Calculated properties

- SnNiY(100) surface in Pnma, No. 62, top layer Y, then NiSn: r2SCAN shift of the outer Y atoms toward the vacuum, relative to the slab midplane -0.27 Å
- wurtzite GaN in P63mc, No. 186, (Al_Ga–O_N) defect complex: HSE06 complex binding energy for p-type limit, E_F = E_v (isolated defects minus complex) 0.07 eV, complex binding energy for E_F = E_v + E_g/2 (isolated defects minus complex) 0.07 eV, complex binding energy for n-type limit, E_F = E_c (isolated defects minus complex) 0.07 eV, complex binding energy for neutral defects (isolated defects minus complex) 0.07 eV
- rhombohedral Al4C3, Al_i: r2SCAN with HSE06 band edges (remark: further charges may be stable) PL band width W(300 K) for electron capture by the +3 state 0.40 eV
- weberite-type AlZnAg2F7(110) surface, top layer half a layer of F, then F and F: r2SCAN mean surface energy γ 0.62 J/m^2, occupied surface-state energy relative to the VBM 0.31 eV, tensile surface stress averaged over both faces and all in-plane directions 1.1 N/m
- Hg5O4Cl2 in Ibam, (110) surface, ending in Cl over half a plane of Hg, 2 O, Hg and Hg3O2: r2SCAN surface formation energy 0.36 J/m^2
- orthorhombic TiY2O5 in Pnma, No. 62, Zr_Y, Wyckoff site 4c, atomic coordinates 0.14, 0.25, 0.56: r2SCAN with HSE06 band edges (remark: further charges may be stable) 300 K emission peak width (FWHM) for capture of a VBM hole by the 0 charge state 0.67 eV
- Hg2CdSeS2 in Cmc21, (110) surface, ending in HgCdSeS over HgCdSeS, from the bulk band edges: r2SCAN+rVV10 ionization energy 5.75 eV
- ordered Sr0.5Ca1.5Ge in Pmc21, No. 26, Sr_Ca, Wyckoff position 2b at (0.5, 0.43, 0.04), most favourable chemical potential limit for the defect: r2SCAN with HSE06 band edges formation energy ΔE_f with the Fermi level at the center of the bandgap -0.01 eV
- Zn2Ba(001) surface in C2/c, No. 15, top layer Zn, then Ba: r2SCAN average surface stress (f_xx + f_yy)/2 (positive in tension) 0.8 N/m
- ScBi3Se6(10-1) surface in P21/m, No. 11, top layer Bi (out of BiSe), then Se (out of BiSe) and Se: r2SCAN+rVV10 surface formation energy 0.30 J/m^2
- CdAg2SiS4 in Pmn21, No. 31, neutral V_Ag, Ag-rich limit: r2SCAN formation energy without structural relaxation 1.06 eV
- SnNi4U(110) surface in F-43m, No. 216, top layer half a layer of Ni, then UNi2Sn: r2SCAN shift of the outer Ni atoms toward the vacuum, relative to the slab midplane -0.34 Å
- ordered MgBr0.5Cl1.5 in R-3m, No. 166, O_Br, at the defect's most favorable μ limit: r2SCAN+rVV10 with HSE06 band edges formation energy (charge +1, Fermi level at VBM) 1.96 eV, formation energy (charge 0, Fermi level at VBM) 2.79 eV, formation energy (charge -1, Fermi level at VBM) 4.76 eV
- ordered Ga0.5Al0.5N in P3m1, No. 156, aluminum hopping between interstitial positions, ion charge: 3, path: the easiest that leads in all three directions: r2SCAN on a learned potential's paths 3D migration barrier 1.77 eV
- GaLiK2F6 in Fm-3m, No. 225, F_i: r2SCAN with HSE06 band edges unpaired-electron count n_unp at a net charge of +1 0.00, unpaired-electron count n_unp at a net charge of 0 1, unpaired-electron count n_unp at a net charge of -1 0.00
- Hf2CuLaN4 in Cmcm, No. 63, Mg_La: HSE06 (remark: further charges may be stable) (0/-1) charge transition level above the VBM 0.15 eV, (0/-1) charge transition level below the CBM 0.86 eV